Calculated properties

Within HISS + transition-state theory with a kT/h prefactor, a Ge dangling bond (backed by two Si and one Ge) near the interface of SiO2 on relaxed Si0.25Ge0.75(001) (1.4 Å into the Si0.25Ge0.75 from interface 1, total charge +1, reaction: Ge-H + H in a bond of the channel → bare Ge + H2) (remark: one path at one site in one model; the reactants have a lower arrangement; the same calculation in HSE06 missed its lab check) is found to have a decadic logarithm of the forward rate constant in 1/s, corrected for zero-point energy, at 125 °C of 2.1 and a decadic logarithm of the forward rate constant in 1/s, corrected for zero-point energy, at 400 °C of 6.7.